DFT results

Q: What does DFT-PBEsol give for the band of the antisymmetric deformation of CH3 bonded to Si (4 modes per cell) at the reacting site after the step O-H* + SiMe3(OEt) → O-SiMe2(OEt)* + CH4 on α-cristobalite SiO2(101) slab bearing 4.9 single silanols (≡Si-OH) per square nanometer of surface (1.6 nm² surface cell) (remark: not checked against measurements; the product may have lower forms; rough, from few k-points)?
A: The IIR per cell (in-plane, x + y) is 9.7 km/mol.